Calculated properties

With r2SCAN+rVV10, we obtain for a C atom (in C5O5W; bonded to O and W; one of 3 alike) of reacted W(CO)6 (split into C5O5W (on Co) and CO (on Co)) on bare Co(0001) surface (1.19 nm⁻² coverage) (remark: other products may be lower) an internuclear distance of the carbon-oxygen bond of 1.15 Å, an internuclear distance of the carbon-tungsten bond of 2.04 Å and a height above the topmost non-hydrogen atom of the adsorbate-free surface of 3.1 Å.

With PBEsol at r2SCAN's lattice, we obtain for a C_{O}-F_{O} pair in monoclinic hafnium oxide (space group P2₁/c) (charge state +2, 3-fold coordinated O site, C1 symmetry) a C–O bond length at the defect of 1.440 Å and a mean separation of the defect's fluorine atom from 3 neighbouring hafnium atoms of 2.207 Å.

With r²SCAN, we obtain for a C_{O}-Cl_{O} pair in baddeleyite (zirconia) (charge state +3, 3-fold coordinated O site, C1 symmetry) a shortest C–O bond length at the defect of 1.443 Å and a net spin magnetic moment of 0 μ_B.

Calculations on a C atom (in a molecule with no bond to the surface; bonded to O and Co; one of 6 alike) of intact adsorbed dicobalt hexacarbonyl tert-butylacetylene on amorphous SiO₂ surface with OH at an areal density of 4.1 nm⁻² (0.69 nm⁻² coverage) with r2SCAN+rVV10 (remark: one small patch, and a learned potential made the glass; the surface is metastable, as it has a lower form) yield an internuclear distance of the carbon-oxygen bond of 1.14 Å, an internuclear distance of the carbon-cobalt bond of 1.78 Å and a height above the topmost non-hydrogen atom of the adsorbate-free surface of 3.2 Å.

Calculations on a Cᵢ center in corundum (alumina) (charge state 0, C1 symmetry) with HSE06 at r2SCAN's lattice yield a C–O bond length at the defect of 1.296 Å.

Calculations on a C atom (bonded to O and Ru, and to Ti of the surface) of intact adsorbed tricarbonyl(1,3-cyclohexadiene)ruthenium on clean TiN(100) (0.86 nm⁻² coverage) with r2SCAN+rVV10 yield an internuclear distance of the carbon-oxygen bond of 1.23 Å, an internuclear distance of the carbon-ruthenium bond of 2.03 Å, an interatomic distance of the C-Ti bond (adsorbate to substrate) of 2.15 Å and a height above the topmost non-hydrogen atom of the adsorbate-free surface of 1.9 Å.

Calculations on a C atom (in CO; bonded to O, and to 3 Cu of the surface) of reacted COS (split into CO (on Cu) and S (on Cu)) on bare Cu(111) surface (1.14 nm⁻² coverage) with r2SCAN+rVV10 (remark: other products may be lower) yield an internuclear distance of the carbon-oxygen bond of 1.16 Å, a shortest C(adsorbate)–Cu(surface) bond length of 1.99 Å, a maximum bond length r_max(C–Cu_surf) of 2.11 Å and a height above the topmost non-hydrogen atom of the adsorbate-free surface of 1.5 Å.

Calculations on a C atom (bonded to O and 2 C; one of 2 alike) of intact adsorbed acetylacetone (enol) on (2×2)-O_hcp/Ru(0001) at θ_O = 0.25 (0.99 nm⁻² coverage) with r2SCAN+rVV10 yield an internuclear distance of the carbon-oxygen bond of 1.27 Å, a shortest C–C bond length of 1.42 Å, a longest C–C bond length of 1.49 Å and a height above the topmost non-hydrogen atom of the adsorbate-free surface of 2.0 Å.

With r2SCAN+rVV10, we obtain for a C atom (in C5MoO5; bonded to O, and to 3 Ir of the surface) of reacted Mo(CO)6 (split into C5MoO5 (on Ir and O) and CO (on Ir)) on Ir(111)-(2×2) with 0.25 ML of O in fcc sites (0.98 nm⁻² coverage) (remark: other products may be lower) an internuclear distance of the carbon-oxygen bond of 1.24 Å, a shortest C(adsorbate)–Ir(surface) bond length of 2.00 Å, a maximum bond length r_max(C–Ir_surf) of 2.11 Å and a height above the topmost non-hydrogen atom of the adsorbate-free surface of 0.1 Å.

With r2SCAN+rVV10, we obtain for a C atom (bonded to O and 2 C, and to W of the surface; one of 2 alike) of intact adsorbed hexafluoroacetylacetone (enol) on bare W(110) (coverage 0.88 per nm²) an internuclear distance of the carbon-oxygen bond of 1.41 Å, a shortest C–C bond length of 1.47 Å, a longest C–C bond length of 1.51 Å, an interatomic distance of the C-W bond (adsorbate to substrate) of 2.28 Å and a height above the topmost non-hydrogen atom of the adsorbate-free surface of 2.1 Å.

Calculations on a C atom (bonded to O and 3 C; one of 4 alike) of gaseous tetrakis(tert-butoxo)tin (Sn(OtBu)4) (isolated gas-phase molecule) with r2SCAN+rVV10 yield an internuclear distance of the carbon-oxygen bond of 1.44 Å and a bond distance R(C–C) of 1.52 Å.

Calculations on a C atom (bonded to O and 2 C, and to Si of the surface) of intact adsorbed acetone on bare Si(100) in the p(2×2) buckled-dimer reconstruction (0.85 nm⁻² coverage) with r2SCAN+rVV10 yield an internuclear distance of the carbon-oxygen bond of 1.47 Å, a bond distance R(C–C) of 1.51 Å, an interatomic distance of the C-Si bond (adsorbate to substrate) of 1.99 Å and a height above the topmost non-hydrogen atom of the adsorbate-free surface of 1.5 Å.

With r2SCAN+rVV10, we obtain for a C atom (in CO; bonded to O, and to 3 Rh of the surface) of the adsorbed product of the step W(CO)5* → W(CO)4* + CO* (earlier: W(CO)6 dissociates at its bond to CO) on bare Rh(111) (coverage 1.01 per nm²) (remark: the product may have lower forms) an internuclear distance of the carbon-oxygen bond of 1.18 Å, a shortest C(adsorbate)–Rh(surface) bond length of 2.06 Å, a maximum bond length r_max(C–Rh_surf) of 2.08 Å and a height above the topmost non-hydrogen atom of the adsorbate-free surface of 1.4 Å.

Calculations on a C atom (in C8H10O2Ru; bonded to O and Ru, and to 3 Mo of the surface; one of 2 alike) of reacted tricarbonyl(2,3-dimethylbutadiene)ruthenium (split into C8H10O2Ru (on Mo) and CO (on Mo)) on bare Mo(110) surface (0.89 nm⁻² coverage) with r2SCAN+rVV10 (remark: other products may be lower) yield an internuclear distance of the carbon-oxygen bond of 1.35 Å, an internuclear distance of the carbon-ruthenium bond of 2.06 Å, a shortest C(adsorbate)–Mo(surface) bond length of 2.11 Å, a maximum bond length r_max(C–Mo_surf) of 2.30 Å and a height above the topmost non-hydrogen atom of the adsorbate-free surface of 1.4 Å.

Calculations on a C atom (bonded to O and Co; one of 6 alike) of gaseous dicobalt hexacarbonyl tert-butylacetylene (CCTBA) (isolated gas-phase molecule) with r2SCAN+rVV10 yield an internuclear distance of the carbon-oxygen bond of 1.14 Å and an internuclear distance of the carbon-cobalt bond of 1.78 Å.

With r2SCAN+rVV10, we obtain for a C atom (in C5MoO5; bonded to O and Mo; one of 5 alike) of reacted Mo(CO)6 (split into C5MoO5 (on Ge) and CO (on Ge)) on bare Ge(100) in the p(2×2) buckled-dimer reconstruction (0.78 nm⁻² coverage) (remark: other products may be lower) an internuclear distance of the carbon-oxygen bond of 1.15 Å, an internuclear distance of the carbon-molybdenum bond of 2.03 Å and a height above the topmost non-hydrogen atom of the adsorbate-free surface of 1.9 Å.